the study of adsorption in HSE06+D4 (starting from r2SCAN's structures) run on tetragonal K₃WO₅ (P4/nmm), (101) slab finished: adsorption energy of H by HSE06+D4 = -2.72 eV
the study of adsorption in HSE06+D4 (starting from r2SCAN's structures) run on rhombohedral Pd₈Zr₂₇N₂₄ (R32), (0001) slab finished: adsorption energy of H by HSE06+D4 = -0.40 eV, adsorption energy of OH by HSE06+D4 = 1.03 eV, adsorption energy of H less that of OH by HSE06+D4 = -1.43 eV
the study of adsorption in HSE06+D4 (starting from r2SCAN+rVV10's structures) run on tetragonal CuInGeS₄ (I4̄), (110) slab finished: adsorption energy of H by HSE06+D4 = 0.12 eV
the study of adsorption in HSE06+D4 (starting from r2SCAN's structures) run on Ti2AlSi3 (Amm2), (001) surface (remark: on one of two sides that nearly tie) finished: adsorption energy of H by HSE06+D4 = 0.16 eV, adsorption energy of N by HSE06+D4 = -0.81 eV, adsorption energy of H less that of N by HSE06+D4 = 0.98 eV
the study of adsorption in HSE06+D4 (starting from r2SCAN's structures) run on tetragonal Ni₂Sb (P4/nmm), (001) slab finished: adsorption energy of H by HSE06+D4 = 0.20 eV, adsorption energy of CO by HSE06+D4 = -1.55 eV, adsorption energy of H less that of CO by HSE06+D4 = 1.76 eV
the study of adsorption in HSE06+D4 (starting from r2SCAN's structures) run on orthorhombic RbBaVSe₄ (Pnma), (001) slab, slab: large finished: adsorption energy of H by HSE06+D4 = 0.12 eV
the study of adsorption in HSE06+D4 (starting from r2SCAN's structures) run on rhombohedral Ti₆CuHgC₃Bi (R3m), (0001) slab (remark: on one of two sides that nearly tie) finished: adsorption energy of H by HSE06+D4 = -1.14 eV
the study of adsorption in HSE06+D4 (starting from r2SCAN's structures) run on orthorhombic CaNdAlO₄ (Cmmm), (010) slab, slab: large (remark: at this coverage) finished: adsorption energy of H by HSE06+D4 = 1.03 eV
the study of adsorption in HSE06+D4 (starting from r2SCAN's structures) run on orthorhombic NbMoBC (Cmcm), (010) slab finished: adsorption energy of H by HSE06+D4 = 0.05 eV
the study of adsorption in HSE06+D4 (starting from r2SCAN's structures) run on tetragonal TaWAu (P4/mmm), (001) slab finished: adsorption energy of H by HSE06+D4 = -0.30 eV
the study of adsorption in HSE06+D4 (starting from r2SCAN's structures) run on tetragonal Rh₂Pt₄Si₃ (I4/mmm), (001) slab finished: adsorption energy of H by HSE06+D4 = -0.54 eV, adsorption energy of S by HSE06+D4 = -1.31 eV, adsorption energy of H less that of S by HSE06+D4 = 0.77 eV
the study of adsorption in HSE06+D4 (starting from r2SCAN's structures) run on monoclinic CoNi₃Si₄ (P2₁/m), (012) slab finished: adsorption energy of H by HSE06+D4 = -0.76 eV, adsorption energy of S by HSE06+D4 = -1.56 eV, adsorption energy of H less that of S by HSE06+D4 = 0.81 eV